{"formula": "Ti on Si's site near the interface of pseudomorphic Si0.75Ge0.25 on Si(001)", "case": "2.0 Å into the Si from interface 1, at a site bonded to 4 Si", "xc": "HSE06 hybrid DFT", "remark": "one site in one model; shallow levels aren't counted", "thermodynamically stable charge state for E_F at the Si0.75Ge0.25 valence band maximum [e]": 0.00, "lowest-energy charge state with the Fermi level at the Si0.75Ge0.25 CBM [e]": -1}
{"formula": "N on Si's site near the interface of SiO2 on Si0.75Ge0.25(001) strained to Si", "case": "2.4 Å into the Si0.75Ge0.25 from interface 1", "xc": "TASK", "remark": "one site in one model; shallow levels aren't counted; includes a wider rearrangement of the stack", "thermodynamically stable charge state for E_F at the Si0.75Ge0.25 valence band maximum [e]": 0.00, "lowest-energy charge state with the Fermi level at the Si0.75Ge0.25 CBM [e]": -1}